DFT results

When an O vacancy (charge 0; at the interface; nearest its centre are O at 1.4 Å, Al at 1.8 Å and Ga at 1.9 Å) in a stack of Al2O3 on cation-terminated In0.5Ga0.5As(001) is calculated with PBEsol on HSE06 geometries (remark: atoms' shifts narrowly missed their lab check; one small model of the interface; the alloy is an ordered stand-in; includes a wider rearrangement of the stack; its carriers may lie in a trap of the stack's own; atoms move off their sites), the defect-induced As 3d BE shift in the initial-state approximation (one atom, 3.2 Å from the defect center) is 0.00 eV, the defect-induced O 1s BE shift in the initial-state approximation (one atom, 3.3 Å from the defect center) is 1.21 eV, the defect-induced As 3d BE shift in the initial-state approximation (one atom, 3.4 Å from the defect center) is -0.48 eV, the defect-induced O 1s BE shift in the initial-state approximation (one atom, 3.4 Å from the defect center) is -0.22 eV, the defect-induced Al 2p BE shift in the initial-state approximation (one atom, 3.5 Å from the defect center) is 0.85 eV and the defect-induced O 1s BE shift in the initial-state approximation (one atom, 3.6 Å from the defect center) is -0.01 eV.
When an As dangling bond (backed by two Ga and one Al) (charge -1; 0.7 Å into the GaAs from the interface; nearest its centre are As at 0.0 Å, Ga at 2.4 Å and Ga at 2.4 Å) in a stack of overlayer of Al2O3 on (001)-oriented GaAs terminated by arsenic atoms is calculated with PBEsol on HSE06 geometries (remark: atoms' shifts narrowly missed their lab check; one small model of the interface), the defect-induced As 3d BE shift in the initial-state approximation (one atom, 0.0 Å from the defect center) is -0.69 eV, the defect-induced Ga 2p core-level binding energy shift (initial-state approximation, mean of 2 atoms at 2.4 Å from the defect centre) is -0.32 eV, the defect-induced Al 2p BE shift in the initial-state approximation (one atom, 2.7 Å from the defect center) is -0.31 eV, the initial-state O 1s core-electron binding energy shift (ΔCEBE) induced by the defect on one atom lying 3.0 Å from its centre, the lower in value of 2 classes at that radius is -0.34 eV, the initial-state ΔBE(O 1s) due to the defect (single atom, higher ΔBE of 2 site types 3.0 Å from defect center) is -0.16 eV and the defect-induced Al 2p BE shift in the initial-state approximation (one atom, 3.1 Å from the defect center) is -0.24 eV.